Simulation summary

Pt2NiAl3 (space group R3m), Ga substituting for Al (site 2 of 3), 4.76% Ga / r²SCAN+rVV10 / electronic DOS in a window of about ±0.4 eV centered on the Fermi energy 0.469 states/eV per atom
trigonal Rh3Zn2Sb (space group P-3m1) / SCAN+rVV10 / electronic DOS in a window of about ±0.2 eV centered on the Fermi energy 0.519 states/eV per atom
tetragonal Ti4CO (space group I41md), (110) facet, 7.4 Å film / r²SCAN+D3(BJ) (remark: doubtful: it includes the strain energy of another functional's geometry) / E_surf 3.23 J m-2
triclinic ordered Ga0.25Al0.75N (space group P-1), neutral V_N (site 2 of 5), 32-atom cell, from the pure elements / MS0 (remark: doubtful: it includes the strain energy of another functional's geometry) / formation energy 5.79 eV
monoclinic LiSrBO3 (space group P21/c), K_Sr, 1 in 4 / r2SCAN meta-GGA / a-axis length 6.489 Å / unit-cell parameter b 6.782 Å / unit-cell edge length c 7.645 Å / doped-site bond distance d_avg, averaged over the 7 nearest neighbours 2.741 Å / ΔV_atom/V_atom 1.845 %
TaP (space group I41md), (100) surface, 5.0 Å film / r2SCAN meta-GGA / E_vac − E_F 4.76 eV
monoclinic Al6P5Sb (space group C2), Ge_Sb, 1 in 4 / HSE06 hybrid DFT (remark: doubtful: it includes the strain energy of another functional's geometry) / substitutional energy 1.62 eV
monoclinic PdPt3Si8 (space group C2/m) / HISS / enthalpy of mixing ΔH_mix from the Pnnm end members PtSi2 and PdSi2 1.926 meV/atom
ZrCr6Ge6 (space group P6/mmm), (10-11) surface, 3.8 Å film / HSE06 hybrid DFT / E_vac − E_F 4.64 eV
chalcopyrite CuInTe2, Pb_Cu, 1 in 8 / BLYP (remark: doubtful: it includes the strain energy of another functional's geometry) / substitutional energy 0.32 eV
cubic Zn4Se5O3 (space group P-43m) / WC / electronic DOS in a window of about ±0.4 eV centered on the Fermi energy 0.967 states/eV per atom
rhombohedral Ga3Al4P7 (space group R3), neutral P_Al (site 2 of 2), 28-atom cell / r2SCAN meta-GGA / computed largest energy gap near the Fermi level 1.261 eV / computed highest occupied to lowest unoccupied eigenvalue gap 0.351 eV
tetragonal LaPtAuSi2 (space group P4/nmm), (100) facet, 12.9 Å film / HISS+SOC / electronic DOS in a window of about ±0.2 eV centered on the Fermi energy 0.352 states/eV per atom
monoclinic W2Mo2Co (space group Cm), (010) facet, 4.7 Å film / EAM (force field) / E_surf 2.65 J m-2
orthorhombic LaFeAl4 (space group Pmma), (001) facet, 13.8 Å film / optPBE-vdW / computed band-gap energy 0.00 eV
tetragonal Ti3Te2 (space group I4/mmm), two-dimensional (2D) nanosheet, 1 layer / HSE06+D3(BJ) / computed band-gap energy 0.00 eV